DFT results

HSE06 run on AsRhS in Pca2_1, orthorhombic, (010)-oriented surface, 11.5 Å film finished: E_vac − E_CBM = 4.50 eV
r2SCAN+D3(BJ)-ATM run on cadmium zinc telluride (Cd2ZnTe3) in Cc, monoclinic, (010)-oriented surface, 6.7 Å film finished: E_vac − E_CBM = 3.55 eV
r2SCAN run on MgTe in Pmmn, (010) surface, 14.0 Å film finished: E_vac − E_CBM = 2.95 eV
r2SCAN+rVV10 run on CdCrIO6 in P312, trigonal, (11-20)-oriented surface, 5.1 Å film (remark: not the ground state) finished: E_vac − E_CBM = 5.25 eV
r2SCAN+rVV10 run on MnBr2 in P63mc, sheet, 2 layers finished: E_vac − E_CBM = 3.96 eV
LDA run on tin germanide (SnGe) in P2_1, monoclinic, (100)-oriented surface, 12.6 Å film, hydrogen-capped finished: E_vac − E_CBM = 4.10 eV
PBEsol run on actinium thallium iodide (AcTlI), neutral I monovacancy (V_I) in a sheet, 24-atom cell (remark: doubtful) finished: E_vac − E_CBM = 3.56 eV
r2SCAN run on Ag2CdS3SeSi in Cm, monoclinic, (010)-oriented surface, 15.7 Å film finished: E_vac − E_CBM = 4.46 eV
HSE06 run on scandium bismuth oxide (ScBi3O6) in P2_1/c, monoclinic, (010)-oriented surface, 12.3 Å film (remark: doubtful: the cell may not be fully relaxed) finished: E_vac − E_CBM = 2.75 eV
HISS run on Cs2I4Te in I4/mmm, tetragonal, (101)-oriented surface, 6.4 Å film finished: E_vac − E_CBM = 2.91 eV
LDA run on Al2In3NP4 in Cm, monoclinic, (010)-oriented surface, 3.9 Å film finished: E_vac − E_CBM = 3.81 eV
HSE06 run on Ag2GeTe3 in Cc, (010) surface, 13.3 Å film finished: E_vac − E_CBM = 4.49 eV